Crystal	Symmetry	System	Functional	Remark	Result
w-AlN	-	Hf at the Al position next to Ti at the Al position (Hf_Al–Ti_Al), charge +1, spin 1/2, about Cs symmetry, nucleus: Al with 4 N at 1.86 to 1.89 Å, 3.24 Å from the atom with the most spin, mean of 2 alike	HSE	the isotropic part lacks core polarization	principal ²⁷Al hyperfine value (smallest in size) 3.19 MHz; principal ²⁷Al hyperfine value (middle in size) 4.01 MHz; principal ²⁷Al hyperfine value (largest in size) 5.78 MHz
Si(100)-(2×1), with one OH and one H on each dimer, and every OH on the same side of the row	-	etch step (*Si)2(*SiH)Si(OH) + HBr(g) → (*Si)2(*SiH)SiBr + H2O(g) (HBr replacing OH), 1.18 nm² cell	rev-vdW-DF2//r2SCAN+rVV10	not checked against measurements; the surface is metastable, as it has a lower form	reaction energy (from the separated reactants to the separated products) -0.30 eV; reaction energy (from the separated reactants to the adsorbed products, before desorption) -0.63 eV; desorption energy of the gaseous product 0.34 eV
2H-MoSe2 (P63/mmc) with 6.25% of the Se atoms replaced by S (2.0×10²¹ cm⁻³)	-	bulk layered host at its undoped r2SCAN+rVV10 lattice constants, regularly spaced neutral dopants, without spin-orbit effects	HSE06 on r2SCAN+rVV10 geometries	not checked against measurements	band velocity relative to the undoped band's (corrected for the array's band folding, conduction band, at the level that one electron per dopant would reach) 0.99; spectral weight kept by the unfolded band (conduction band, at the level that one electron per dopant would reach) 98 %; share of the band on S (conduction band, at the level that one electron per dopant would reach) 1.2 %; share of the band on the replaced atom before doping (conduction band, at the level that one electron per dopant would reach) 1.0 %
4-atom Rh cluster on θ-TaN(0001) with a full layer of NH in the sites of the next N	-	minimum-energy configuration found, non-reacted with the surface	RPBE	the same calculation in r2SCAN+rVV10 missed its lab check; the intact adatom is only metastable; rests on an intact structure that is metastable against reacting with the surface; an idealized termination	binding energy per atom against isolated adatoms (positive if bound) 1.66 eV
the aqueous cleavage of the Si-N bond of Si(CH2SiH3)(OH)2-NHSiH3 (a cluster model of SiCN) by HF with H3PO4	-	3 further explicit waters, etchant at 1 mol/L, its parts already together, associative path	B3LYP-D4/C-PCM	this method missed its lab check; ωB97M-V's Si-N barriers are far below those from measured etch rates	Gibbs energy rise at 25 °C (between the two points that set ωB97M-V's barrier) 38.2 kJ/mol
a single B adatom on Au(100)	-	-	r2SCAN+rVV10	this method missed its lab check on barriers; the saddle lies beneath the surface	hopping diffusion barrier in the easiest direction 0.831 eV
dissociation of adsorbed Ir(hfac)(CO)2 into adsorbed Ir(CF3C(O)CC(CF3)O)(CO)2 and adsorbed H on Ir(111) carrying 5.6 preadsorbed NH per nm²	-	1.61 nm² cell, hfac: hexafluoroacetylacetonate	rev-vdW-DF2	the layer has a lower arrangement that the search missed; the barrier may be too high, as the path starts above the reactants' lowest state; counts from the reactant's rearranged layer; the top may be too high, as its layer is in a higher form than the reactant's; the search may have missed a lower arrangement of the layer	C-H distance in the transition state (breaking bond) 1.48 Å; magnitude of the transition state's imaginary frequency (rigid slab) 737 cm-1; net Bader charge on the adsorbate in the transition state -0.86 e; zero-point correction to the forward barrier -0.19 eV
parallel bilayer GaSe-type InS, AbbA BccB to AbbA CaaC sliding pathway	-	atomic planes listed from the bottom, A/B/C for anions and a/b/c for cations	DFT-LDA	not checked against measurements	2D elastic constant C11 of one layer 65.2 N/m; 2D elastic constant C12 of one layer 19.6 N/m
amorphous SiO2 on amorphous InGaZnO4	-	Ga atom (bonded to 4 O at 1.81 to 1.95 Å; 3.4 Å from the defect's centre; 3.6 Å into the amorphous InGaZnO4 from the interface) at an O vacancy with 2 N in place of 2 O beside it (charge 0; 1.0 Å into the amorphous InGaZnO4 from the interface) in a stack	HSE06 ΔSCF	atoms' shifts narrowly missed their lab check; one small model of the interface; includes a wider rearrangement of the stack	core-level Ga 2p binding-energy shift (relative to the mean line inside the amorphous InGaZnO4 without the defect) -0.03 eV
ScAl	Pm-3m	isolated [100] wire in vacuum, 1.08 nm in diameter,, 16 atoms per unit cell, composition Al8Sc8	RPBE on rescaled r2SCAN geometries	this method missed its lab check on elements' work functions	work function 3.44 eV
non-crystalline In-Zn oxide of metal composition In:Zn = 1:3	-	O atom (neighbours Zn at 1.92 Å (which has 4 O), Zn at 1.94 Å (5 O), In at 2.12 Å (5 O), In at 2.23 Å (6 O)), quenched structure 7, no defects, broadening of 1 eV, energy axis shifted so the ZnO peak matches experiment	r2SCAN with half a core hole	such values missed their lab check; a learned potential made the glass	onset of the O K-edge absorption (where the cross-section reaches 0.25 Mb) 531.89 eV; centroid of the O K-edge absorption (over 528 to 548 eV) 538.89 eV; peak energy of the O K-edge absorption (1st of 2 peaks) 534.9 eV; peak energy of the O K-edge absorption (2nd of 2 peaks) 537.9 eV
amorphous SiO2 with 4.1 OH per nm²	-	band of the Si-O stretch of OH bonded to Si (mixed with the bend of OH bonded to Si; the lower in wavenumber of 2 such; one mode per cell) at the reacting site after the step O-H* + Si(nPr)Cl3 → O-Si(nPr)Cl2* + HCl, 1.5 nm² cell	GGA-PBEsol	not checked against measurements; one small patch, and a learned potential made the glass; the product may have lower forms	infrared intensity (per cell, field normal to the surface) 47 km/mol
RuSi	Pm-3m	interstitial Cu	RPBE on r2SCAN geometries	not checked against measurements	solution energy (against bulk Cu) 5.97 eV
a-InGaZnO (In:Ga:Zn = 1:3:2)	-	O atom (neighbours Ga at 1.93 Å (which has 4 O), Ga at 1.93 Å (4 O), Zn at 1.99 Å (4 O), Zn at 2.16 Å (4 O); 1.76 Å from the defect) at an O vacancy (charge +2; the missing O was bonded to 1 In, 1 Ga and 2 Zn; nearest metals Ga at 2.0 Å, Zn at 2.1 Å, Zn at 2.5 Å, In at 2.7 Å and Ga at 3.5 Å)	LAK ΔSCF on r2SCAN geometries	not checked against measurements; a learned potential made the glass; includes a lasting rearrangement of the glass; without the cell's charged background, about 0.2 eV higher per unit of positive charge	core-level O 1s binding-energy shift (relative to its element's mean in the defect-free film) 0.97 eV
Ge(100)-(2×1), with one OH and one H on each dimer, and every OH on the same side of the row	-	F atom (in C5H2F6O2; bonded to C; one of 6 alike) of reacted hexafluoroacetylacetone (enol) (turned into C5H3F6O3 (with OH from the slab, on Ge)), coverage 0.78 per nm²	HSE06 ΔSCF on r2SCAN+rVV10 geometries	not checked against measurements; other products may be lower	core-level F 1s binding-energy shift (relative to F bonded to C in gaseous Hhfac, a mean over 6 such atoms) -2.04 eV
reaction Ni(Me-amd)2(g) + 4 (CH3)2NNH2(g) → Ni(s) + 2 C2H2(g) + 12 HCN(g) + 17 H2(g)	-	Me-amd: N,N'-dimethylacetamidinate	optB88-vdW//rev-vdW-DF2	this method missed its lab check, putting depositions too far uphill	electronic reaction energy 22.30 eV; reaction free energy with each gas at 1 bar (200 °C) 0.45 eV; reaction free energy with each gas at 1 bar (300 °C) -3.15 eV; reaction free energy with each gas at 1 bar (400 °C) -6.80 eV
isolated Ti adatom at the A-type step (square microfacet) of Hf(0001)	-	-	transition-state theory on r2SCAN+rVV10 with PBEsol's prefactor	this method missed its lab check on barriers; the slab's magnetism may be an artefact	rate per path of hopping along the step's foot (25 °C) 370000 s⁻¹; rate per path of hopping along the step's foot (100 °C) 1e+07 s⁻¹; rate per path of hopping along the step's foot (250 °C) 4.3e+08 s⁻¹; rate per path of hopping along the step's foot (400 °C) 3.4e+09 s⁻¹
shorted metal-ferroelectric-metal structure of Pca2_1 Hf0.5Zr0.5O2(111) with Ru(0001) as top and bottom electrodes	-	6 cation planes thick, ordered alloy, hcp Ru strained to fit the film, single domain, polarization counted from cubic fluorite, with Ga in place of all the outermost cations and 1/2 O removed for each outermost cation at its top interface, polarized away from the top interface	r2SCAN+rVV10	not checked against measurements	out-of-plane electric field in the film (negative if it opposes the polarization) -1.3 MV/cm
zincite (ZnO)	-	Cu at the Zn position next to N at the O position (Cu_Zn–N_O), charge +3, spin 1/2, about Cs symmetry, nucleus: Zn with 3 O at 1.91 Å, 3.16 Å from the atom with the most spin, mean of 2 alike	HSE	may be spin-contaminated	quadrupole coupling eQVzz/h of ⁶⁷Zn 53.2 MHz; field-gradient asymmetry η 0.03; net spin on the atom (in its Voronoi cell) 0.012 electrons; net s spin on the atom (in its PAW sphere) 0.001 electrons; net p spin on the atom (in its PAW sphere) 0.004 electrons; net d spin on the atom (in its PAW sphere) 0.004 electrons
dissociation of adsorbed Al(C2H5)Cl into Al(C2H5)* and Cl* on Al-terminated NiAl(100)	-	-	rev-vdW-DF2	this method puts whole depositions too far uphill	reaction energy (each species adsorbed separately) -0.54 eV
orthorhombic (Pca2_1) Hf0.5Zr0.5O2(001) ferroelectric capacitor with Ti-terminated TiN(111) electrodes at zero bias	-	8 cation planes thick, ordered alloy, rock-salt TiN strained to fit the film, abrupt single-domain model, polarization counted from cubic fluorite, with 1 O removed for each outermost cation at its top interface	RPBE on r2SCAN+rVV10 geometries	not checked against measurements; a band edge is near the Fermi level in r2SCAN+rVV10, so carriers may spill into the film; electrons in the film probably pin an interface's barrier; such voltages were far off in lab checks, mostly with the wrong sign	built-in voltage (top electron barrier minus bottom, at zero displacement field) 0.00 V
interstitial H in amorphous In-Ti oxide (In:Ti = 5:1)	-	charge -1, with H bonded to In at 1.71 Å, In at 2.33 Å, and 2.47 Å from the nearest O	r²SCAN	a learned potential made the glass; this method's wavenumbers just missed their lab check	highest harmonic wavenumber of H 1799 cm-1; Bader charge of H -0.33 e
amorphous CaMgSi2O6	-	reaction Si-O + HF → Si-F + H-O of one molecule with one Si-O bond, at one 1.62 Å bond picked for a low transition state, with the attacked Si bonded to 4 O, and the leaving O to 1 Si and 2 Mg at angles of 110° and 120° to the bond	r2SCAN+rVV10	a learned potential made the glass; other bonds change too; the highest of 2 saddles; the attacked bond doesn't fully break	zero-point correction to the transition-state energy (relative to the free gas and the empty glass) 0.05 eV
InGaZnO4 quenched into the amorphous state at 3 K ps⁻¹	-	O atom (bonded to 2 In, 1 Ga and 1 Zn; 2.73 Å from the defect) at an O vacancy holding two H (charge +2; as one H on metal and a hydroxyl; the missing O was bonded to 2 In and 2 Zn; nearest metals In at 2.1 Å, In at 2.1 Å, Zn at 2.2 Å, Zn at 2.5 Å and Ga at 3.4 Å)	HSE06 on r2SCAN geometries	such values missed their lab check; a learned potential made the glass	quadrupole coupling C_Q of ¹⁷O -3.00 MHz